Computed values

We ran r2SCAN on Ru on the Ni site at the (011) twin boundary in MnP-type NiSi (1.51 solute atoms/nm²) and found that its shortest Ru–Si interatomic distance is 2.28 Å, its shortest Ru–Ni interatomic distance is 2.70 Å, its net atomic charge of the Ru solute from Bader analysis is -1.10 e and its normal expansion relative to the clean grain boundary is 0.02 Å.